Simulation summary

With an optimally tuned hybrid (PBE-based, with a spin-orbit correction), we obtain for Rb2HgCd2Te4 (Ibam, No. 72) a calculated excess of the least direct gap over the band gap, by the optimally tuned hybrid of 0.00 eV.
Calculations on MgGa3SnP5 (P1, No. 1) with an optimally tuned hybrid (PBE-based, with a spin-orbit correction) yield a calculated excess of the least direct gap over the band gap, by the optimally tuned hybrid of 0.00 eV.
Calculations on BaGe2O5 (Cmce, No. 64) with an optimally tuned hybrid (PBE-based, with a spin-orbit correction) yield a calculated excess of the least direct gap over the band gap, by the optimally tuned hybrid of 0.00 eV.
Calculations on Ta2O5 (I4/mmm, No. 139) with an optimally tuned hybrid (PBE-based, with a spin-orbit correction) yield a calculated excess of the least direct gap over the band gap, by the optimally tuned hybrid of 0.48 eV.
With an optimally tuned hybrid (PBE-based), we obtain for MgBe12C5N2 (I-4m2, No. 119) a calculated excess of the least direct gap over the band gap, by the optimally tuned hybrid of 0.02 eV, a tuned share of exact exchange at short range of 25.2 % and a spread of the Wannier function that it's tuned on of 1.87 Å².
With an optimally tuned hybrid (PBE-based, with a spin-orbit correction), we obtain for ZnBeTe2 (Pna21, No. 33) a calculated excess of the least direct gap over the band gap, by the optimally tuned hybrid of 0.00 eV.
With an optimally tuned hybrid (PBE-based, with a spin-orbit correction), we obtain for chalcopyrite CuGaTe2 (I-42d, No. 122) a calculated excess of the least direct gap over the band gap, by the optimally tuned hybrid of 0.00 eV.
Calculations on Ba2PaAs3 (C2/m, No. 12) with an optimally tuned hybrid (PBE-based, with a spin-orbit correction) yield a calculated excess of the least direct gap over the band gap, by the optimally tuned hybrid of 0.06 eV.